DFT results

r2SCAN+rVV10//rev-vdW-DF2 gives the reaction Ru(EtCp)2* → Ru(cyclo[C(CH2CH2)CHCHCHCH])(EtCp)* + H* on Ru(10-11) (remark: this method puts whole depositions too far uphill) a reaction energy at infinite separation of the adsorbed species of -2.75 eV.
LAK predicts that ε-CoSi (remark: not checked against measurements) has a product of bulk resistivity and electron mean free path, ρ₀λ, for constant mean free path of 130 ×10⁻¹⁶ Ω m².
HSE06 on r2SCAN+rVV10 geometries predicts that a freestanding anatase (I41/amd) TiO₂ (101) slab with 4 cation layers (after in-plane lattice relaxation, areas referred to the as-cut slab, bare surfaces) (remark: not checked against measurements) has a surface energy per unit area (mean of both faces) of 0.57 J m-2 and an absolute value of the vacuum-level discontinuity across the film of 0.00 eV.
DFT (PBEsol) gives fcc Cu Σ3(112)[1-10] symmetrical tilt grain boundary with P solute (A = 0.63 nm² per solute) (remark: only its sign in r2SCAN was checked against measurements) a Rice-Wang change in cleavage work per impurity atom (negative when embrittling), impurity left in place on cleavage of -0.50 eV.